DFT results

Within r²SCAN+rVV10, the (010) surface of ZrTiN (C2/m) (7.9 Å film) is found to have an electronic density of states near the Fermi level (within about 0.2 eV) of 0.748 states/eV per atom.
Within HSE06, Hf$_{4}$C$_{2}$SbAs (P-6m2) is found to have an electronic density of states near the Fermi level (within about 0.2 eV) of 0.426 states/eV per atom.
Within r2SCAN, a film with its surfaces parallel to the (001) planes of NiYMg$_{2}$ (film thickness ~12 Å, plane indexed on the ordered lattice, Zn replacing the outermost Mg atoms) is found to have an electronic density of states near the Fermi level (within about 0.2 eV) of 0.546 states/eV per atom.
the SnPt$_{3}$(10-10) surface (P6$_{3}$/mmc) (thickness t = 9.8 Å) was studied in LDA (VWN), where its electronic density of states near the Fermi level (within about 0.2 eV) equals 0.875 states/eV per atom.
Within r2SCAN, SnCu$_{2}$Au$_{2}$Sb (I4mm) is found to have an electronic density of states near the Fermi level (within about 0.2 eV) of 0.291 states/eV per atom.
The (100) surface of Cu2Zn3 (Fdd2) (8.7 Å film) was studied in HSE06, where its electronic density of states near the Fermi level (within about 0.2 eV) equals 0.259 states/eV per atom.
Within r2SCAN, the AlAg$_{3}$(100) surface (C2/m) (thickness t = 4.0 Å) (remark: doubtful: the cells may differ in a second way, such as a distortion that only some of them made, so their differences needn't come from the stated change) is found to have an electronic density of states near the Fermi level (within about 0.2 eV) of 0.261 states/eV per atom.
Within PBEsol, the (001) surface of Ti2ZnO (Cmcm) (8.2 Å film) is found to have an electronic density of states near the Fermi level (within about 0.2 eV) of 0.689 states/eV per atom.
Within r²SCAN+SOC, the (001) surface of Nb2W (I4/mmm) (4.9 Å film) (remark: doubtful) is found to have an electronic density of states near the Fermi level (within about 0.2 eV) of 1.116 states/eV per atom.
The (110) surface of ScPt2In (P4/mmm) (17.0 Å film) was studied in r2SCAN, where its electronic density of states near the Fermi level (within about 0.2 eV) equals 0.381 states/eV per atom.
the BiSc$_{6}$Se$_{3}$(100) surface (P2$_{1}$/m) (thickness t = 10.0 Å) was studied in PBEsol, where its electronic density of states near the Fermi level (within about 0.2 eV) equals 0.788 states/eV per atom.
Within vdW-DF-cx, the Ni$_{2}$Ti$_{2}$GeSi(010) surface (Pmc2$_{1}$) (thickness t = 21.1 Å) is found to have an electronic density of states near the Fermi level (within about 0.2 eV) of 0.541 states/eV per atom.